Relaxed structures from a DFT study of a free-standing (100) film of 8 cation layers cut from tetragonal (P42/nmc) Hf0.5Zr0.5O2; indexed on a 3.6 × 3.6 × 5.2 Å cell, Hf and Zr in alternate planes, with 1 × (O replaced by 2 Cl) on each face per 37 Å² cell

They can include metastable forms, forms that only their symmetry keeps from distorting, and reference structures, such as a clean host or a free molecule. Many lattices were held, and may come from another functional. Learned potentials proposed many of the starting structures, and made any amorphous part.

A film (4 Cl, 8 Hf, 30 O and 8 Zr atoms), relaxed in r2SCAN+rVV10:
50
Lattice="5.1805 0 0 0 7.1601 0 0 0 31.1" pbc="T T F"
Cl 2.091 7.018 6.978
Cl 4.214 4.794 8.471
O 1.024 1.841 9.183
Hf 2.222 0.175 9.314
O 3.516 1.789 9.314
Zr 2.249 3.475 9.515
O 1.546 5.393 9.648
Hf 4.862 1.769 10.801
O 3.638 6.943 10.883
O 1.004 0.181 11.145
O 3.557 3.656 11.098
Zr 0.011 5.387 11.117
O 0.935 3.414 11.182
O 1.505 5.35 12.716
O 4.173 1.683 12.751
Zr 2.597 -0.001 12.853
Hf 2.568 3.587 12.942
O 4.101 5.399 12.931
O 1.669 1.799 13.145
Zr 0.03 1.772 14.586
O 3.673 3.514 14.634
O 1.08 7.068 14.591
O 3.683 0.041 14.675
O 1.081 3.649 14.692
Hf 5.162 5.357 14.688
O 1.532 1.702 16.407
O 4.111 5.31 16.424
Hf 2.633 7.154 16.412
O 4.121 1.837 16.465
Zr 2.584 3.579 16.513
O 1.533 5.444 16.507
O 0.947 3.553 17.956
Hf 0.046 1.765 18.157
Zr 0.017 5.352 18.247
O 3.694 7.113 18.169
O 3.623 3.668 18.348
O 1.11 0.001 18.384
O 1.682 1.937 19.918
O 4.24 1.696 20.002
O 1.611 5.17 19.955
Zr 2.602 7.124 19.983
O 4.158 5.567 20.216
Hf 2.935 3.582 20.299
O 1.068 7.118 21.452
Zr 0.367 1.876 21.584
O 4.28 3.562 21.787
Hf 0.393 5.175 21.786
O 1.592 3.51 21.916
Cl 3.58 0.557 22.627
Cl 0.526 5.491 24.122

A film (4 Cl, 8 Hf, 30 O and 8 Zr atoms), relaxed in r2SCAN+rVV10:
50
Lattice="5.1805 0 0 0 7.1601 0 0 0 31.2" pbc="T T F"
Cl 1.893 3.655 6.991
Cl 4.076 5.86 8.438
O 1.048 1.67 9.241
Zr 2.22 3.402 9.33
O 3.534 1.779 9.379
Hf 2.293 0.078 9.596
O 1.483 5.364 9.682
Hf 4.893 1.79 10.857
O 3.658 3.789 10.981
O 3.607 7.038 11.129
O 1.024 3.377 11.172
Zr 0.043 5.337 11.214
O 0.996 0.162 11.282
O 4.173 1.853 12.805
O 1.527 5.322 12.781
Hf 2.667 3.59 12.888
Zr 2.55 0.026 13.004
O 4.115 5.361 13.015
O 1.674 1.851 13.237
O 1.042 7.086 14.639
Zr 0.019 1.835 14.674
O 3.633 3.542 14.703
O 3.667 0.083 14.754
O 1.054 3.665 14.834
Hf 5.145 5.355 14.789
Hf 2.617 0.019 16.507
O 1.501 1.71 16.488
O 4.093 1.878 16.549
O 4.073 5.337 16.507
Zr 2.556 3.603 16.57
O 1.498 5.488 16.59
O 0.923 3.58 18.027
Hf 0.02 1.795 18.244
Zr 5.174 5.375 18.336
O 3.676 7.145 18.252
O 3.6 3.702 18.435
O 1.089 0.031 18.475
O 1.648 1.97 20.002
O 1.576 5.196 20.038
O 4.208 1.72 20.089
Zr 2.574 7.156 20.071
O 4.126 5.603 20.304
Hf 2.904 3.612 20.378
O 1.046 7.148 21.54
Zr 0.336 1.907 21.673
O 4.249 3.593 21.868
Hf 0.363 5.206 21.872
O 1.561 3.54 22.003
Cl 3.559 0.59 22.722
Cl 0.493 5.518 24.209

A film (4 Cl, 8 Hf, 30 O and 8 Zr atoms), relaxed in r2SCAN+rVV10:
50
Lattice="5.1805 0 0 0 7.1601 0 0 0 31.3" pbc="T T F"
Cl 1.924 3.632 7.01
Cl 4.101 5.843 8.445
O 1.079 1.648 9.258
Zr 2.251 3.38 9.348
O 3.565 1.756 9.399
Hf 2.324 0.056 9.611
O 1.508 5.342 9.699
Hf 4.923 1.769 10.879
O 3.692 3.77 10.995
O 3.64 7.011 11.145
O 1.06 3.352 11.193
Zr 0.075 5.316 11.232
O 1.03 0.145 11.301
O 4.192 1.83 12.819
O 1.553 5.302 12.79
Hf 2.692 3.564 12.901
Zr 2.575 0.011 13.015
O 4.137 5.333 13.034
O 1.695 1.83 13.268
Zr 0.043 1.821 14.717
O 3.652 3.511 14.724
O 1.077 7.051 14.661
O 3.702 0.06 14.767
O 1.074 3.664 14.849
Hf 5.155 5.34 14.802
O 1.522 1.702 16.448
Hf 2.622 0.026 16.495
O 4.075 5.307 16.531
O 4.125 1.855 16.574
Zr 2.554 3.545 16.581
O 1.52 5.475 16.637
O 0.9 3.536 18.03
O 3.639 0.033 18.264
Zr 0.021 5.354 18.283
Hf 5.083 1.801 18.397
O 1.042 0.063 18.508
O 3.583 3.535 18.479
O 1.565 5.221 19.997
Zr 2.519 0.05 20.066
O 1.535 2.013 20.105
O 4.136 5.515 20.153
O 4.083 1.595 20.303
Hf 2.853 3.596 20.419
O 1.087 0.024 21.601
Hf 0.271 5.309 21.687
O 4.21 3.609 21.899
Zr 0.343 1.986 21.95
O 1.516 3.717 22.04
Cl 3.676 6.683 22.853
Cl 0.666 1.741 24.29

A film (4 Cl, 8 Hf, 30 O and 8 Zr atoms), relaxed in r2SCAN+rVV10:
50
Lattice="5.1805 0 0 0 7.1601 0 0 0 31.7" pbc="T T F"
Cl 2.25 3.425 6.983
Cl 3.229 6.613 7.094
O 1.182 1.361 9.161
Zr 2.305 3.12 9.31
Hf 2.531 6.995 9.259
O 3.667 1.647 9.362
O 1.582 5.173 9.635
O 4.176 6.567 10.379
Hf 5.05 1.403 10.786
O 3.793 3.724 10.925
O 1.162 3.056 11.143
Zr 0.217 5.123 11.208
O 1.295 7.132 11.458
O 3.722 1.404 12.331
Hf 2.785 3.345 12.715
O 3.991 5.554 12.933
O 1.411 4.957 12.966
Zr 2.505 7.069 13.148
O 1.577 1.886 13.581
O 4.158 3.313 14.199
Hf 5.077 5.254 14.671
O 3.93 0.253 14.863
O 1.322 6.809 14.88
Zr 0.187 1.821 15.053
O 1.09 3.803 15.526
O 3.708 5.201 16.152
Hf 2.784 7.154 16.595
O 1.337 1.541 16.797
O 3.906 2.139 16.773
Zr 2.491 3.711 16.988
O 1.592 5.699 17.464
O 4.136 7.118 18.088
Hf 5.078 1.901 18.505
O 1.391 3.409 18.737
O 3.997 3.979 18.689
Zr 0.184 5.613 18.917
O 1.093 0.447 19.34
O 3.867 1.87 20.177
Hf 2.822 3.825 20.459
O 3.754 5.864 20.5
O 1.213 5.249 20.724
Zr 2.47 0.388 20.852
O 1.612 2.445 21.354
O 4.172 3.806 22.026
O 1.108 0.163 22.281
Hf 4.948 5.826 22.285
O 3.817 0.385 22.484
Zr 5.136 1.969 22.468
Cl 0.056 5.413 24.561
Cl 0.509 2.141 24.717
